{"compound": "hydroxylated monoclinic HfO2 (-111) facet with 2.3 terminal OH and 2.3 μ-OH groups per nm²", "system": "N atom (in C16H40N4Ta; bonded to C and Ta) of reacted Ta(NtBu)(NEt2)3 (turned into C16H40N4Ta (with H from the slab, on O)), adsorption density 0.57 nm⁻²", "method": "r2SCAN ΔSCF on r2SCAN+rVV10 geometries", "remark": "not checked against measurements; other products may be lower", "core-level N 1s binding-energy shift (relative to N bonded to C and Ta in gaseous Ta(NtBu)(NEt2)3) [eV]": -0.21, "initial-state part of the N 1s shift (relative to N bonded to C and Ta in gaseous Ta(NtBu)(NEt2)3) [eV]": 0.59, "final-state (screening) part of the N 1s shift (relative to N bonded to C and Ta in gaseous Ta(NtBu)(NEt2)3) [eV]": -0.80}
{"compound": "wurtzite AlN", "space_group": "P63mc", "system": "Li on Al's site next to a vacancy of N, charge -1, atom: N with 3 Al at 1.82 to 1.83 Å and 1 Li at 1.97 Å, 2.0 Å from the defect", "method": "r2SCAN ΔSCF", "remark": "such values missed their lab check", "N 1s core-level shift relative to the perfect crystal [eV]": -1.63, "initial-state component of the nitrogen 1s XPS chemical shift, referenced to the defect-free host [eV]": -1.56, "core-hole screening component of the nitrogen 1s XPS chemical shift vs. the defect-free crystal [eV]": -0.07}
{"compound": "gaseous isopropylamine (iPrNH2)", "system": "N atom (bonded to 2 H and C), gas phase, single molecule", "method": "CCSD(T) with a fixed core hole on r2SCAN+rVV10 geometries", "N 1s binding energy shift relative to N bonded to 3 H in gas-phase NH3 [eV]": -0.75}
{"compound": "hydroxyl-covered monoclinic ZrO2(-111) with a bridging OH density of 4.5 × 10¹⁴ cm⁻²", "system": "N atom (in C4H12HfN2; bonded to 2 C and Hf, and to Zr of the surface) of the adsorbed product of the step O-H* + O-Hf(NMe2)3* → (O)2Hf(NMe2)2* + HNMe2 (earlier: Hf(NMe2)4 binds at O-H and loses NMe2 as HNMe2), adsorption density 0.75 nm⁻²", "method": "HSE06 ΔSCF on r2SCAN+rVV10 geometries", "remark": "not checked against measurements; the product may have lower forms", "N 1s ΔBE (ref.: N bound to 2 C and 1 Hf in gaseous Hf[N(CH3)2]4) [eV]": -0.33}
{"compound": "hydroxylated α-Al2O3(0001), with 15.3 bridging OH per nm²", "system": "N atom (in a molecule with no bond to the surface; bonded to 2 C and Ta; N-C 1.45 Å, N-Ta 1.98 Å) of intact adsorbed Ta(NMe2)5, coverage 0.73 per nm²", "method": "PBEsol ΔSCF on r2SCAN+rVV10 geometries", "remark": "not checked against measurements", "core-level N 1s binding-energy shift (relative to N bonded to 2 C and Ta in gaseous Ta(NMe2)5, 1.45, 1.45 and 1.98 Å from its heavy neighbours) [eV]": -0.61}
{"compound": "uncovered (110) face of molybdenum", "system": "N atom (bonded to 2 C and W) of intact adsorbed W(NtBu)2(NMe2)2, adsorption density 0.65 nm⁻²", "method": "r2SCAN ΔSCF on r2SCAN+rVV10 geometries", "remark": "not checked against measurements; partly dissociated, with a bond stretched by over 18%; at best metastable, as a reacted form is lower", "core-level N 1s binding-energy shift (relative to N bonded to 2 C and W in gaseous W(NtBu)2(NMe2)2, after adding the adsorbate-free surface's work function) [eV]": -0.60, "initial-state part of the N 1s shift (relative to N bonded to 2 C and W in gaseous W(NtBu)2(NMe2)2, after adding the adsorbate-free surface's work function) [eV]": 1.32, "final-state (screening) part of the N 1s shift (relative to N bonded to 2 C and W in gaseous W(NtBu)2(NMe2)2, after adding the adsorbate-free surface's work function) [eV]": -1.92}
{"compound": "α-cristobalite SiO2(101) with 4.9 Q³ silanols/nm²", "system": "N atom (in a molecule with no bond to the surface; bonded to H, N and C; accepting an H bond from O) of intact adsorbed tBuNHNH2, adsorption density 0.61 nm⁻²", "method": "PBEsol ΔSCF on r2SCAN+rVV10 geometries", "remark": "not checked against measurements", "core-level N 1s binding-energy shift (relative to N bonded to H, N and C in gaseous tBuNHNH2) [eV]": 0.92}
{"compound": "Si3N4/GaN (polar faces)", "system": "N atom (bonded to 3 Ga at 1.84 to 1.86 Å; 2.6 Å from the defect's centre; 0.9 Å into the GaN from the interface at the N face (000-1) of GaN) at interstitial H (charge -1; 1.0 Å into the amorphous Si3N4 from the interface at the N face (000-1) of GaN) in a stack", "method": "HSE06 ΔSCF", "remark": "atoms' shifts narrowly missed their lab check; one small model of the interface", "XPS binding-energy shift of N 1s from the same atom's defect-free value [eV]": -0.38}
{"compound": "wurtzite gallium mononitride", "space_group": "P6_3mc, hexagonal", "system": "calcium-fluorine pair (Ca_Ga–F_i), charge -2, atom: N with 3 Ga at 1.86 to 1.92 Å and 1 Ca at 2.29 Å, 2.3 Å from the defect", "method": "HSE06 ΔSCF on r2SCAN geometries", "remark": "such values missed their lab check", "N 1s core-level shift relative to the perfect crystal [eV]": -2.00}
{"compound": "H–Si(100)(2×1) with one Si–H bond per dimer atom", "system": "N atom (in C8H18N2Ni; bonded to 2 C and Ni; one of 2 alike) of the adsorbed product of the step Si-H* + Ni(iPr-amd)2 → Si-Ni(iPr-amd)* + HiPr-amd (iPr-amd = N,N'-diisopropylacetamidinato), adsorption density 0.85 nm⁻²", "method": "PBEsol ΔSCF on r2SCAN+rVV10 geometries", "remark": "not checked against measurements; the product may have lower forms", "N 1s binding energy shift relative to N bonded to 3 H in gas-phase NH3 [eV]": -2.93}
{"compound": "clean TiN(100)", "system": "N atom (in H3N2; bonded to H and N, and to Ti of the surface) of the adsorbed product of the step N2H4 → NHNH2* + H* (N2H4 dissociates at a bond to H), adsorption density 0.86 nm⁻²", "method": "RPBE ΔSCF on r2SCAN+rVV10 geometries", "remark": "not checked against measurements; the program warned about the relaxation's electronic state; the product may have lower forms", "N 1s binding energy shift with respect to N bound to 2 H and another N in gaseous N2H4 (adsorbate-free surface's work function added) [eV]": -5.12}
{"compound": "Si3N4 on Si(001)", "system": "N atom (bonded to 3 Si at 1.75 to 1.78 Å; 2.4 Å from the defect's centre; 1.7 Å into the amorphous Si3N4 from the interface) at an N vacancy (charge +1; 1.6 Å into the amorphous Si3N4 from the interface) in a stack", "method": "PBEsol ΔSCF on HSE06 geometries", "remark": "atoms' shifts narrowly missed their lab check; one small model of the interface", "XPS binding-energy shift of N 1s from the same atom's defect-free value [eV]": 0.40, "N 1s ΔBE, initial-state part (with defect minus without, same atom) [eV]": 0.58, "screening part of the defect-induced N 1s core-level shift (same atom, with vs. without the defect) [eV]": -0.18}